DFT results

Formula & System & Theory & Result \\
\hline
gaseous C2F5COF & name: pentafluoropropionyl fluoride & ωB97X-D3(BJ) & shortest C–F bond length 1.336 Å; longest C–F bond distance 1.347 Å; smallest carbon-carbon bond distance 1.546 Å; C-C bond length (max.) 1.554 Å; bond length between C and O 1.174 Å \\
gaseous C7F8⁻ & doublet, anion of: octafluorotoluene & ωB97X-D3(BJ) & shortest C–F bond length 1.360 Å; longest C–F bond distance 1.401 Å; smallest carbon-carbon bond distance 1.369 Å; C-C bond length (max.) 1.483 Å \\
gaseous CF3COF⁺ & doublet, cation of: trifluoroacetyl fluoride & ωB97X-D3(BJ) & shortest C–F bond length 1.263 Å; longest C–F bond distance 1.282 Å; interatomic distance d(C-C) 1.976 Å; bond length between C and O 1.155 Å \\
gaseous n-C3F7OCF=CF2 & name: perfluoro(propyl vinyl ether) & ωB97X-D3(BJ) & shortest C–F bond length 1.316 Å; longest C–F bond distance 1.344 Å; smallest carbon-carbon bond distance 1.331 Å; C-C bond length (max.) 1.561 Å; shortest C–O bond length 1.365 Å; longest C–O bond distance 1.379 Å \\
gaseous n-C4F9 & name: nonafluorobutyl radical & ωB97X-D3(BJ) & shortest C–F bond length 1.321 Å; longest C–F bond distance 1.351 Å; smallest carbon-carbon bond distance 1.525 Å; C-C bond length (max.) 1.563 Å \\
gaseous 1-C4F8⁻ & doublet, anion of: octafluoro-1-butene & ωB97X-D3(BJ) & shortest C–F bond length 1.339 Å; longest C–F bond distance 1.424 Å; smallest carbon-carbon bond distance 1.432 Å; C-C bond length (max.) 1.557 Å \\
gaseous CH2FCF3⁺ & doublet, cation of: 1,1,1,2-tetrafluoroethane & ωB97X-D3(BJ) & shortest C–F bond length 1.279 Å; longest C–F bond distance 1.286 Å; bond length between C and H 1.093 Å; interatomic distance d(C-C) 2.024 Å \\
gaseous CF3COF⁻ & doublet, anion of: trifluoroacetyl fluoride & ωB97X-D3(BJ) & shortest C–F bond length 1.354 Å; longest C–F bond distance 1.459 Å; interatomic distance d(C-C) 1.513 Å; bond length between C and O 1.246 Å \\
gaseous C6F14⁺ & doublet, cation of: perfluorohexane & ωB97X-D3(BJ) & shortest C–F bond length 1.303 Å; longest C–F bond distance 1.326 Å; smallest carbon-carbon bond distance 1.598 Å; C-C bond length (max.) 1.717 Å \\
gaseous CHF2CF2 & name: 1,1,2,2-tetrafluoroethyl radical & ωB97X-D3(BJ) & shortest C–F bond length 1.326 Å; longest C–F bond distance 1.364 Å; interatomic distance d(C-C) 1.510 Å; bond length between C and H 1.093 Å \\
gaseous c-C5F8 & name: octafluorocyclopentene & ωB97X-D3(BJ) & shortest C–F bond length 1.319 Å; longest C–F bond distance 1.348 Å; smallest carbon-carbon bond distance 1.335 Å; C-C bond length (max.) 1.566 Å \\
gaseous C4F10⁺ & doublet, cation of: decafluorobutane & ωB97X-D3(BJ) & shortest C–F bond length 1.284 Å; longest C–F bond distance 1.321 Å; smallest carbon-carbon bond distance 1.591 Å; C-C bond length (max.) 2.081 Å \\
gaseous n-C4F9⁻ & singlet, anion of: nonafluorobutyl radical & ωB97X-D3(BJ) & shortest C–F bond length 1.336 Å; longest C–F bond distance 1.420 Å; smallest carbon-carbon bond distance 1.515 Å; C-C bond length (max.) 1.559 Å \\
gaseous CF3CH2I⁺ & doublet, cation of: 1,1,1-trifluoro-2-iodoethane & ωB97X-D3(BJ) & shortest C–F bond length 1.324 Å; longest C–F bond distance 1.335 Å; interatomic distance d(C-C) 1.530 Å; bond length between C and H 1.093 Å; bond length between C and I 2.113 Å \\